Simulation summary

MS0 predicts that the (110) surface of BaCu4P2 in C2/m (11.4 Å film) has an electron work function of 4.4 eV.
PET-OMAD-S (machine-learned potential) predicts that monoclinic AuSrSbSe3 in P2_1/m, #11 has a cell volume per atom of 25 Å³ per atom.
SCAN+rVV10 predicts that monoclinic IrAsTe (010) in P2_1/c, #14 (thickness t = 12.3 Å) (remark: doubtful: it includes the strain energy of another functional's geometry) has a γ_surf of 1.5 J m-2.
SCAN+rVV10 gives tetragonal PdTi (110) in P4/mmm, #123 (thickness t = 21.7 Å) an electron work function of 4.3 eV.
PBEsol predicts that a (100) film of Pt2Al (about 11 Å thick, with Pd for the outermost Pt) has a N(E) within ~0.2 eV of E_F of 0.366 states/eV per atom.
PBEsol predicts that Cu-site Li in cubic Cu3Mn4CeO12 in Im-3, #204 (on 1 of 6 sublattice sites) has a N(E) within ~0.4 eV of E_F of 0.557 states/eV per atom, a spin polarization P close to the Fermi level of -3.02 %, a total spin moment per cell of 18.8 μ_B and a maximum local spin moment of 2.175 μ_B.
r2SCAN+SOC gives monoclinic VNb4C5 (110) in C2/m, #12 (thickness t = 11.8 Å) a N(E) within ~0.2 eV of E_F of 0.335 states/eV per atom.
MGGAC gives rhombohedral Al3Ga2 (10-11) in R-3m, #166 (thickness t = 5.0 Å) (remark: doubtful) a N(E) within ~0.2 eV of E_F of 0.301 states/eV per atom.